Simulation summary

| formula | case | theory | remark | O 1s binding energy (referenced to the vacuum level of the adsorbate-free surface, calibrated to one measured line) [eV] | ΔBE(O 1s) vs. the substrate peak [eV] |
|---|---|---|---|---|---|
| dried a-SiO2 with strained, exposed Si atoms and 1.4 free OH groups per nm² | surface O atom (bonded to 2 Si, and to Zr of the adsorbate; 0.7 Å below the adsorbate-free surface's top heavy atom) beside intact adsorbed Zr(NMe2)4, θ = 0.69 nm⁻² | PBEsol ΔSCF on r²SCAN+rVV10 geometries | its lab check passed, but had no case like this; one small patch, and a learned potential made the glass; the surface is metastable, as it has a lower form | 537.05 | -1.13 |
| OH-terminated amorphous HfO2 (6.7 OH nm⁻²) | surface O atom (bonded to H, and to Si of the adsorbate; accepting an H bond from O, donating an H bond to O; 0.8 Å below the adsorbate-free surface's top heavy atom) beside reacted SiH2 (turned into H3OSi (with OH from the slab, on O)), θ = 0.84 nm⁻² | PBEsol ΔSCF on r²SCAN+rVV10 geometries | its lab check passed, but had no case like this; one small patch, and a learned potential made the glass; other products may be lower | 536.29 | 1.78 |